Relaxed structures from a DFT study of interstitial Zn near the interface of amorphous Al2O3 on amorphous InGa3Zn2O8

They can include metastable forms and reference structures, such as a clean host or a free molecule. Learned potentials proposed many of the starting structures, and made any amorphous part.

A periodic cell (Al104Ga60In20O316Zn41, charge +2), relaxed in HSE06:
541
Lattice="11 11 0 -11 11 0 0 0 25.3497" pbc="T T T"
Ga -2.611 3.955 0.177
O -3.089 9.311 0.206
Ga -2.557 15.145 0.242
O 7.913 9.391 0.258
O 0.321 9.927 0.278
O 0.316 20.959 0.261
In 2.53 14.924 0.417
In 2.393 3.817 0.503
Zn -7.396 11.667 0.646
O -5.332 7.158 0.7
O 5.597 7.166 0.699
Zn -3.402 11.224 0.723
Zn 3.575 11.725 0.708
Zn 7.625 11.372 0.76
Ga -1.375 9.088 0.928
Ga -1.369 20.126 0.94
Ga 3.548 7.371 0.968
Ga -5.499 16.188 0.964
Ga 5.535 16.235 0.96
Ga 3.454 18.36 0.981
O -1.915 5.473 1.097
O 3.654 5.461 1.053
O 1.631 7.793 1.125
O -5.299 14.123 1.113
O 3.681 16.494 1.134
O -2.027 16.661 1.147
O 5.753 14.207 1.209
O 1.533 18.758 1.177
In 0.095 6.256 1.267
In 0.032 17.238 1.284
O -2.139 2.869 1.601
O -2.044 13.996 1.577
O 0.305 1.081 1.701
Zn -0.211 2.946 1.657
O -7.698 10.118 1.715
O 3.334 10.103 1.71
O 0.313 12.01 1.738
O -7.986 13.262 1.678
O 2.938 13.332 1.69
Zn -0.091 13.894 1.663
Zn -9.549 9.74 1.878
Zn 1.472 9.762 1.897
O -2.004 10.53 2.138
O 9.004 10.585 2.157
O -4.71 11.335 2.166
O 6.296 11.364 2.188
O 0.847 4.462 2.253
O -1.084 7.803 2.32
O 0.728 15.494 2.357
O -1.082 18.869 2.361
Ga -4.966 13.08 2.581
Ga 6.023 13.102 2.613
Zn -2.637 6.416 2.72
O -7.024 7.835 2.737
O -4.996 5.502 2.788
O 3.973 7.815 2.755
O -5.03 16.477 2.771
Zn -2.616 17.5 2.828
O 7.234 8.028 3.04
O -3.714 7.992 3.087
Ga 10.315 11.434 3.138
Ga -0.712 11.384 3.157
Zn -2.401 3.678 3.299
Ga -5.348 7.28 3.317
Ga 5.64 7.261 3.336
Zn -2.35 14.716 3.298
Ga -7.126 9.861 3.43
Ga 3.878 9.874 3.438
In -3.703 9.998 3.477
In 7.296 10.026 3.48
Ga -8.149 13.008 3.462
Ga 2.818 13.035 3.476
O 0.393 9.847 3.587
O 0.413 20.905 3.591
O 0.957 6.715 3.758
O -6.329 13.541 3.844
O -3.713 13.436 3.887
O 4.641 13.542 3.864
Zn -6.214 15.572 3.947
Zn 4.778 15.581 3.913
O 0.969 17.756 3.858
Ga 1.294 4.806 4.039
Ga -0.263 8.088 3.96
O 7.244 13.43 3.961
Ga -0.23 19.142 3.986
O -8.093 11.346 4.123
O 2.858 11.344 4.085
Ga 1.264 15.835 4.088
O -1.011 1.878 4.276
O -2.315 5.258 4.287
Zn 2.8 7.141 4.259
O -0.999 12.862 4.268
O -2.333 16.28 4.325
Zn 2.833 18.135 4.273
O -5.563 9.747 4.377
O 5.432 9.764 4.394
O 1.779 2.965 4.55
O 3.105 5.231 4.646
O 1.751 13.962 4.597
O 3.103 16.216 4.655
O -2.343 10.683 4.925
O -8.028 8.913 4.993
O 2.972 8.906 4.994
O 8.633 10.681 4.957
O -5.851 7.212 5.133
Zn 1.628 10.338 5.124
Zn -9.352 10.357 5.14
O 5.183 7.208 5.153
Ga -2.697 12.529 5.189
Ga 8.299 12.516 5.224
O -0.937 8.023 5.626
Ga -5.531 13.44 5.565
Ga 5.483 13.455 5.566
O -5.096 15.243 5.631
O 5.901 15.263 5.617
O -0.934 19.052 5.645
O 0.524 4.719 5.767
O 0.522 15.722 5.821
Zn -0.34 2.956 5.883
Zn -0.305 13.929 5.869
Ga -6.377 8.845 5.953
Ga 4.625 8.841 5.959
O -4.357 12.141 6.08
O 6.641 12.156 6.135
In -3.208 5.002 6.201
In -3.207 15.992 6.234
Zn 4.794 5.872 6.431
Zn 4.801 16.869 6.415
O -2.267 2.87 6.494
In 2.421 3.868 6.517
O -2.26 13.865 6.481
In 2.434 14.867 6.532
Zn -0.247 6.337 6.599
Zn -0.246 17.352 6.61
In -1.874 9.579 6.692
In 9.111 9.58 6.715
O 0.606 10.3 6.701
O -6.974 13.436 6.723
O 4.045 13.446 6.738
O 0.62 21.312 6.712
O -6.461 10.442 6.969
O 4.532 10.431 6.979
O -3.896 9.178 7.212
O 7.094 9.173 7.235
O 0.936 2.508 7.445
Ga -4.691 10.816 7.369
Ga 6.298 10.812 7.391
O -1.808 5.71 7.457
O 1.336 7.069 7.466
O 0.95 13.492 7.454
O -1.813 16.74 7.474
O 1.324 18.08 7.509
O -4.687 6.012 7.646
O 3.607 5.086 7.722
O 3.624 16.096 7.732
O -4.693 17.002 7.658
O -6.766 8.046 7.755
O 4.231 8.034 7.759
Ga 0.868 8.759 7.789
Zn -9.514 11.64 7.782
Zn 1.485 11.621 7.78
Ga 0.868 19.777 7.808
O -2.128 11.264 8.075
O 8.864 11.272 8.08
Ga -6.564 12.924 8.435
Ga 4.434 12.92 8.449
O -0.885 8.841 8.45
In -2.953 13.219 8.472
In 8.025 13.215 8.481
O -0.881 19.886 8.491
Ga -7.133 9.784 8.643
Zn 2.881 6.701 8.692
Ga 3.859 9.774 8.653
O -4.875 12.176 8.672
O 6.114 12.161 8.708
Zn 2.889 17.714 8.704
In -4.819 7.825 8.769
In 6.18 7.819 8.782
O 2.049 9.499 8.938
O -7.855 11.74 8.879
O 3.142 11.73 8.881
Ga 5.445 15.834 8.944
O -8.937 9.502 8.952
Ga -5.535 15.825 8.959
O -3.885 3.991 9.068
O -3.863 14.991 9.069
Ga 0.359 2.753 9.233
Zn -2.226 5.128 9.232
Ga 0.374 13.756 9.233
Zn -2.202 16.136 9.247
O -1.368 3.212 9.523
O -1.352 14.219 9.521
O -5.514 9.71 9.602
O 5.474 9.694 9.618
O -6.51 14.298 9.644
O 0.269 0.879 9.692
O 0.266 11.88 9.697
O 4.485 14.3 9.65
O 1.618 3.956 9.834
Ga 9.604 10.939 9.781
Ga -1.4 10.952 9.782
O 1.621 14.967 9.841
Ga -1.505 7.905 9.897
Ga -1.496 18.92 9.928
O -6.14 6.305 9.952
O 4.865 6.292 9.957
O -3.218 7.293 9.959
O -3.208 18.3 9.966
O -0.915 6.239 10.333
Zn -9.055 11.057 10.377
Zn 1.939 11.058 10.375
O -0.901 17.253 10.351
O 2.144 6.916 10.637
Zn 6.281 11.238 10.573
Zn -4.714 11.252 10.556
O -2.785 12.013 10.554
O 8.216 11.997 10.564
O 2.171 17.922 10.671
Ga 3.088 3.347 10.828
Ga 3.087 14.353 10.836
O -1.211 9.475 10.961
O -1.205 20.484 10.997
In 0.752 5.419 11.153
In 0.766 16.431 11.174
O -8.014 9.821 11.38
O 2.982 9.816 11.368
O -8.555 12.769 11.55
O 2.442 12.768 11.542
In -1.879 2.582 11.664
Zn -3.19 6.309 11.743
In -1.867 13.598 11.657
Zn -3.174 17.314 11.746
Ga 4.422 6.366 11.756
Ga 4.402 17.382 11.751
Ga 2.206 8.289 11.904
Ga 2.21 19.302 11.936
O -0.032 3.532 11.965
O 3.56 4.663 12.041
O -0.027 14.557 11.98
O 3.556 15.672 12.047
O -5.67 12.027 12.069
O 5.319 12.025 12.076
O -2.782 4.459 12.165
O -2.791 15.458 12.151
O -4.948 6.914 12.405
O 6.063 6.92 12.398
Zn -7.306 11.16 12.568
Zn 3.676 11.161 12.564
Ga 1.093 1.561 12.847
Ga -1.154 9.083 12.804
O -0.702 12.123 12.827
Ga 1.083 12.569 12.832
Ga -1.146 20.095 12.846
O -0.693 1.112 12.852
O -2.521 7.847 12.945
O 3.484 7.453 12.99
O 0.624 8.308 12.978
O 3.496 18.47 13.012
O -2.508 18.845 12.958
O 0.632 19.325 13.008
O 0.628 5.623 13.266
O 0.632 16.646 13.288
Ga -4.809 12.861 13.421
Ga 6.188 12.867 13.417
Ga -4.279 8.241 13.537
Ga 6.734 8.246 13.53
O 1.957 11.085 13.538
O -9.013 11.093 13.556
O -2.967 13.114 13.623
O 8.033 13.111 13.623
Al 0.037 4.042 13.672
O -5.002 14.67 13.683
O 6.001 14.673 13.696
Al 0.057 15.059 13.696
Al -3.173 4.087 13.848
Zn 4.126 4.142 13.777
O -4.446 10.032 13.793
O 6.562 10.037 13.787
Al -3.173 15.086 13.835
Zn 4.133 15.167 13.782
O 1.272 2.869 14.101
O 1.292 13.869 14.082
Al 0.714 7.033 14.251
Al 0.718 18.051 14.285
O -1.286 10.034 14.372
O 9.718 10.027 14.425
O -1.446 4.028 14.616
Ga 9.452 11.948 14.589
Ga -1.557 11.961 14.572
O -1.451 15.036 14.605
O -3.487 5.6 14.816
Al 3.739 7.487 14.826
O -3.491 16.603 14.793
Al -7.248 7.498 14.852
O 4.218 5.702 15.031
O 4.229 16.712 15.049
O -5.194 7.616 15.116
O 5.78 7.612 15.081
O -7.614 9.303 15.11
O 3.347 9.293 15.081
O -5.472 12.359 15.127
O 5.528 12.367 15.124
Al -8.972 10.479 15.181
Al 1.991 10.476 15.165
O 2.089 6.762 15.265
O -0.668 7.273 15.278
Al -4.51 10.841 15.326
Al 6.488 10.851 15.316
O 2.103 17.78 15.282
O -0.656 18.281 15.328
O 3.313 3.426 15.509
O 3.316 14.434 15.506
Al -5.106 16.785 15.621
Al -5.1 5.8 15.653
Al -2.214 17.489 15.732
Al -2.212 6.488 15.752
Al -1.036 8.991 15.829
O -0.448 1.898 15.923
Al 1.457 2.505 15.87
Al 2.577 5.112 15.893
O -2.91 11.362 15.913
O 8.083 11.372 15.913
O -0.448 12.906 15.885
Al 1.464 13.518 15.853
Al 2.575 16.124 15.899
Al -1.032 19.995 15.916
O -2.679 8.226 16.112
O 0.652 9.661 16.063
O -8.68 11.967 16.068
O 2.296 11.958 16.054
O 0.877 15.281 16.134
O -2.708 19.217 16.077
O 0.684 20.665 16.057
O 0.875 4.269 16.179
Al -6.182 13.696 16.178
Al 4.821 13.71 16.17
Al -1.125 3.574 16.416
Al -1.125 14.569 16.4
O -5.227 9.809 16.537
O 5.749 9.813 16.51
O -5.142 15.124 16.479
O 5.859 15.134 16.51
Al 6.61 8.217 16.701
Al -6.895 9.366 16.747
Al 4.08 9.369 16.704
Al -4.359 8.228 16.755
O -1.964 16.179 16.935
O -2.837 2.876 16.958
O -1.946 5.189 16.954
O -6.895 7.653 17.012
O 4.099 7.657 16.981
O -2.84 13.86 16.961
O -4.23 6.386 17.196
O -4.267 17.381 17.165
Al -3.609 4.423 17.375
Al -3.62 15.405 17.354
Al -2.937 12.198 17.485
Al 8.064 12.216 17.473
O 2.706 5.308 17.634
O -8.063 10.197 17.648
O 2.93 10.185 17.639
O 2.707 16.313 17.638
O 4.376 12.936 17.651
O -6.596 12.955 17.683
O 1.615 2.517 17.836
Al 1.161 9.608 17.803
O 1.618 13.532 17.815
Al 1.179 20.622 17.79
Al -8.229 12.025 17.936
Al 2.741 12.016 17.917
Al 2.948 6.985 18.12
O -0.739 20.11 18.149
Al 1.224 4.339 18.198
O 1.491 7.94 18.239
O -0.679 9.091 18.248
O -0.622 14.463 18.229
Al 1.249 15.348 18.233
Al 2.944 17.987 18.154
O 1.479 18.957 18.234
O -0.633 3.449 18.257
O 6.624 11.633 18.324
O 6.928 8.551 18.421
O -4.362 11.616 18.361
O -4.052 8.55 18.484
O -1.543 11.806 18.502
O 9.416 11.786 18.531
Al -0.004 1.785 18.572
O 0.181 5.722 18.605
O -10.039 11.191 18.624
O 0.983 11.21 18.61
Al 0.012 12.811 18.57
O 0.198 16.739 18.588
Al -3.659 17.847 18.889
Al -1.454 5.05 19.014
Al -3.647 6.852 18.953
Al -0.142 7.422 19.002
Al -1.446 16.062 18.957
Al -0.166 18.44 18.952
O -3.398 4.766 19.104
O -3.428 15.79 19.076
O -1.926 17.866 19.078
O -1.909 6.857 19.185
Al -5.758 12.551 19.232
Al 5.2 12.566 19.192
Al 6.464 10.084 19.304
Al -4.514 10.073 19.419
Al 9.492 10.205 19.385
Al -1.434 10.253 19.386
O 3.572 6.814 19.749
O -6.17 9.366 19.673
O 4.859 9.353 19.678
O -7.483 11.914 19.665
O 3.488 11.933 19.666
O 3.551 17.822 19.783
O 1.92 4.271 20.027
O 1.942 15.258 20.041
O -4.948 6.445 20.093
O 6.095 6.493 20.11
O 6.021 13.91 20.124
O -4.937 13.922 20.169
O 0.525 1.873 20.291
O 7.972 9.957 20.269
O -2.93 10.073 20.26
O 0.548 12.894 20.286
Al -9.975 11.122 20.5
Al 1.093 11.162 20.489
Al -4.731 15.723 20.505
Al 6.198 15.704 20.505
Al -6.004 7.831 20.643
Al 4.971 7.822 20.605
O -8.83 9.735 20.603
O 2.219 9.761 20.589
O 5.779 11.458 20.608
Al 3.055 5.454 20.696
O 0.424 7.369 20.714
Al -7.156 10.452 20.675
Al 3.904 10.493 20.685
O -5.171 11.493 20.671
O -1.157 15.725 20.691
O 0.261 18.509 20.675
O -1.16 4.699 20.776
O -0.442 10.311 20.809
Al 3.001 16.496 20.782
O -0.533 21.323 20.812
Al 1.433 3.011 21.194
Al 1.382 14.065 21.232
O 4.473 4.601 21.31
O 4.438 15.614 21.372
Al 1.856 8.199 21.53
Al 6.59 12.806 21.466
Al -4.348 12.857 21.521
Al 0.113 16.851 21.525
Al 1.809 19.14 21.534
Al 0.223 5.724 21.573
O -4.656 8.578 21.629
O 3.665 8.215 21.844
O -7.322 8.198 21.889
O 6.157 8.536 21.888
Al -3.275 9.529 21.907
Al 7.599 9.517 21.95
O 8.291 13.255 21.937
O 1.877 17.251 21.912
O -3.748 4.835 22.014
O 2.066 6.166 22.019
O -2.679 13.36 22.04
Al -2.158 4.009 22.073
O -8.17 13.35 22.11
O -3.742 15.905 22.051
Al -2.04 15.262 22.178
O -9.926 11.36 22.299
O 1.13 11.388 22.286
O 2.762 13.468 22.254
O 0.641 3.994 22.382
O 0.478 14.999 22.396
O -7.004 10.887 22.491
O 4.023 10.924 22.518
Al -0.252 10.173 22.604
Al -6.823 14.387 22.577
Al -0.319 21.158 22.614
O -1.77 9.013 22.72
Al 4.201 14.419 22.656
O 5.683 13.457 22.842
O -1.15 17.072 22.769
O -1.874 20.056 22.751
O -3.791 11.061 22.866
O 7.151 11.077 22.868
O -5.31 13.542 22.93
O -0.777 6.04 22.989
O 0.955 8.83 23.041
Al -8.437 11.806 23.009
Al 2.584 11.847 23.05
O 0.882 19.813 23.038
Al 4.544 8.091 23.328
Al -4.321 5.75 23.429
O -5.876 6.402 23.425
O 5.022 6.404 23.405
Al -2.45 12.279 23.446
Al -6.689 7.908 23.477
Al -5.529 10.758 23.499
Al 8.479 12.298 23.456
Al -4.374 16.781 23.457
Al -1.572 7.452 23.582
Al 5.461 10.88 23.6
Al -1.688 18.487 23.589
O -1.709 3.8 23.848
Zn 2.971 5.835 23.767
O -0.94 11.446 23.86
O 10.008 11.496 23.883
Al 0.038 4.232 23.989
O -3.265 7.062 24.003
O -1.677 14.861 23.975
O 3.654 3.975 24.133
Al 0.098 14.993 24.075
O -3.381 18.125 24.074
O -5.509 9.123 24.158
O 5.482 9.244 24.311
O 4.107 14.542 24.413
O 3.057 7.836 24.487
O -8.02 8.043 24.631
O 2.166 11.579 24.703
O -8.861 11.742 24.683
O -4.294 4.572 24.824
Al 1.173 8.428 24.778
O -5.848 11.883 24.834
O 7.575 12.911 24.846
Al -4.999 13.479 24.771
Al 5.757 13.644 24.777
O -4.307 15.584 24.843
Al 1.139 19.417 24.778
O 1.122 5.318 24.922
O 5.136 11.946 24.935
O -3.336 12.789 24.879
O -0.598 7.75 25.033
Al -4.297 8.146 25.028
O 0.97 16.171 25.033
O -0.646 18.747 25.006
O 0.467 2.792 25.072
O 0.547 13.608 25.067
Al 0.419 0.869 25.195
Al 6.69 8.229 25.164
Al 0.454 11.774 25.222
